DFT results

1. (11-20) C₂WZr surface [P-6m2, #187], 7.6 Å film: PET-OMAD-S (machine-learned potential) surface formation energy 2.68 J/m2
2. (001) C₃Ta₂Zr surface [I4/mmm, #139], 6.8 Å film: PBEsol D(E) averaged from about 0.2 eV below to about 0.2 eV above E_F 0.253 states/eV per atom
3. ordered NiGe₀.₂₅Si₀.₇₅ [Pm, #6]: PET-OMat-S (machine-learned potential) G_VRH 58.48 GPa, polycrystalline Young's modulus (Hill) 155.9 GPa
4. AlF3 [Pm-3m]: PBE unit cell dimension a 3.649 Å
5. Li2GaPTe [P4/mmm], (110) surface, 5.0 Å film: LDA (remark: doubtful) D(E) averaged from about 0.2 eV below to about 0.2 eV above E_F 0.544 states/eV per atom
6. MoSSe [P6₃mc, #186]: PET-OMAD-S+D3(BJ) (machine-learned potential) cell volume per atom 17.4 Å^3/atom
7. PbSi2C3 [Imm2], (100) surface, 6.5 Å film: PET-OMat-S (machine-learned potential) surface formation energy 1.92 J/m2
8. CHfNZr [Pmn2₁, #31]: PBE (remark: without LO-TO splitting) highest optical phonon frequency at Γ 681 cm⁻¹